CH3CHCH2 adsorbed on Si-terminated IrSi(011) (axes b < a < c) precovered with 5.1 Cl per nm², 1.57 nm² cell
functional: r2SCAN+rVV10//rev-vdW-DF2
remark: the same calculation in rev-vdW-DF2 missed its lab check on clean surfaces
E<sub>ads</sub> (negative if bound): -0.71 eV
E<sub>ads</sub> − E<sub>ads</sub>(clean surface), positive if weaker: 0.72 eV

Si<sub>2</sub>H<sub>6</sub> adsorbate on Si-terminated NiSi<sub>2</sub>(111) bearing 9.5 Cl atoms nm⁻², 1.15 nm² of surface per periodic cell
functional: optB88-vdW//rev-vdW-DF2
remark: the same calculation in rev-vdW-DF2 missed its lab check on clean surfaces; the surface itself rearranges
E<sub>ads</sub> (negative if bound): -0.38 eV
E<sub>ads</sub> − E<sub>ads</sub>(clean surface), positive if weaker: 0.06 eV

OH adsorption on fluorinated monoclinic ZrO<sub>2</sub>(001), bridging F coverage 7.5 nm⁻², intact molecule, surface coverage 0.93 nm^-2
functional: r2SCAN+rVV10
remark: not checked against measurements
adsorption energy E<sub>ads</sub> (negative = exothermic): -1.26 eV

CH<sub>3</sub>CHO adsorbed on the Al-terminated NiAl(100) surface
functional: optB88-vdW//rev-vdW-DF2
remark: the same calculation in rev-vdW-DF2 missed its lab check
E<sub>ads</sub> (negative if bound): -2.59 eV
E<sub>f</sub> [CH<sub>4</sub>(g)/H<sub>2</sub>O(g)/H<sub>2</sub>(g) reference]: -0.10 eV

RuCl2(CO)3 on CH3/Ru(0001) at a precoverage of 3.9 CH3/nm², 1.02 nm² of surface per periodic cell
functional: r2SCAN+rVV10//rev-vdW-DF2
remark: the same calculation in rev-vdW-DF2 missed its lab check on clean surfaces; it may split as it lands
E<sub>ads</sub> (negative if bound): -4.86 eV

MoCl<sub>4</sub> adsorbed on the Mo(321) surface precovered with 7.2 × 10^14 CO/cm², 1.11 nm² of surface per periodic cell
functional: RPBE//rev-vdW-DF2
remark: the same calculation in rev-vdW-DF2 missed its lab check on clean surfaces; the layer rearranges into a higher form than its reference, and a lower one may exist
E<sub>ads</sub> (negative if bound): -1.17 eV

I-precovered (5.9 atoms/nm²), Si-terminated C54-TiSi<sub>2</sub>(111) with adsorbed SiH<sub>2</sub>I<sub>2</sub>, 1.36 nm² of surface per periodic cell
functional: optB88-vdW//rev-vdW-DF2
remark: the same calculation in rev-vdW-DF2 missed its lab check on clean surfaces; the layer has a lower arrangement that the search missed
E<sub>ads</sub> (negative if bound): -0.66 eV

TiCl4 adsorbed on Al-terminated γ-TiAl(110) precovered with 8.8 CH3 per nm², 1.37 nm² of surface per periodic cell
functional: optB88-vdW//rev-vdW-DF2
remark: the same calculation in rev-vdW-DF2 missed its lab check on clean surfaces; the surface itself rearranges; the layer rearranges into a higher form than its reference, and a lower one may exist; the layer has a lower arrangement that the search missed; the search may have missed a lower arrangement of the layer; may include a further rebuilding of the surface; the layer is metastable
E<sub>ads</sub> (negative if bound): -0.99 eV
E<sub>ads</sub> − E<sub>ads</sub>(clean surface), positive if weaker: 1.51 eV

Al(CH<sub>3</sub>)<sub>3</sub> adsorbate on Rh(111) with a preadsorbed Me-amd density of 2.5 nm⁻², 1.57 nm² cell, Me-amd: N,N'-dimethylacetamidinate
functional: optB88-vdW//rev-vdW-DF2
remark: the same calculation in rev-vdW-DF2 missed its lab check on clean surfaces; an adsorbed state may be short-lived
E<sub>ads</sub> (negative if bound): -1.56 eV

aniline adsorbed on bare tetragonal SrTiO3(001), SrO-ended, coverage 0.83 per nm², intact
functional: rev-vdW-DF2//r2SCAN+rVV10
remark: the real surface's reconstruction is left out
adsorption energy E<sub>ads</sub> (negative = exothermic): -0.85 eV

CH3CH2I adsorbed on Ir(111) precovered with 1.9 (Cp) per nm², 1.61 nm² cell
functional: r2SCAN+rVV10//rev-vdW-DF2
remark: the same calculation in rev-vdW-DF2 missed its lab check on clean surfaces; the layer has a lower arrangement that the search missed
E<sub>ads</sub> (negative if bound): -1.12 eV

Hf(NEtMe)4 adsorbed on Ge(100)-(2×1), with one OH and one H on each dimer, and every OH on the same side of the row, coverage 0.39 per nm², intact
functional: RPBE-D3//r2SCAN+rVV10
remark: not checked against measurements; at best metastable, as a reacted form is lower in r2SCAN+rVV10
adsorption energy E<sub>ads</sub> (negative = exothermic): -1.05 eV